Computed values

crystal & case & method & remark & result \\
\hline
parallel-plate capacitor of wurtzite-type AlN(0001) with both Al(111) plates grounded & 10 cation planes thick, fcc Al strained to fit the film, abrupt single-domain model & PBEsol with a finer k-mesh on r2SCAN+rVV10 geometries & the same calculation in r2SCAN+rVV10 missed its lab check; an electrode reconstructed; includes any change in the interface's bonding & ferroelectric modulation of the electron barrier height (polarisation away from minus towards the electrode) -0.08 eV \\
a shorted capacitor of tetragonal (P4mm) KNbO3 (001) between Pd(001) electrodes & 17 cation planes thick, ending in KO, fcc Pd strained to fit the film, abrupt single-domain model & PBEsol on r2SCAN+rVV10 geometries & the same calculation in r2SCAN+rVV10 missed its lab check; includes any change in the interface's bonding & ferroelectric modulation of the electron barrier height (polarisation away from minus towards the electrode) 0.67 eV \\
a shorted capacitor of tetragonal (P4mm) PbTiO3 (001) between Pt(001) electrodes & 17 cation planes thick, ending in TiO2, at -3% biaxial strain, fcc Pt strained to fit the film, abrupt single-domain model & PBEsol with a finer k-mesh on r2SCAN+rVV10 geometries & the same calculation in r2SCAN+rVV10 missed its lab check; includes any change in the interface's bonding & ferroelectric modulation of the electron barrier height (polarisation away from minus towards the electrode) -0.18 eV \\
polar Pca2_1 Hf$_{0.5}$Zr$_{0.5}$O$_2$(001) slab between the (110) faces of two tungsten electrodes shorted together & 8 cation planes thick, ordered alloy, bcc W strained to fit the film, abrupt single-domain model, polarization counted from cubic fluorite, with 1/6 O removed for each outermost cation at its top interface, at the top electrode & r2SCAN+rVV10 & this method missed its lab check; includes any change in the interface's bonding & ferroelectric modulation of the electron barrier height (polarisation away from minus towards the electrode) -0.18 eV; thick-film-scaled change in the interfacial barrier E$_C$ − E$_F$ on ferroelectric switching (P away from minus toward the electrode) -0.17 eV; effective electrode screening length (λ$_{eff}$) -0.014 Å \\